{"compound": "rhombohedral Nb6V", "space_group": "R-3", "system": "+1.5% biaxial strain in the (0001) plane, other dimensions held", "method": "DFT (r2SCAN)", "mean distance to the closest neighbouring atom [Å]": 2.816, "minimum first-shell distance around Nb [Å]": 2.815, "distance from Nb to its farthest first-shell neighbor [Å]": 3.361}
{"compound": "tetragonal MgHf3N4", "space_group": "I4/mmm", "system": "+2.25% uniaxial strain along [001], other dimensions held", "method": "DFT (r2SCAN)", "mean distance to the closest neighbouring atom [Å]": 2.232, "minimum first-shell distance around Mg [Å]": 2.232, "distance from Mg to its farthest first-shell neighbor [Å]": 2.280}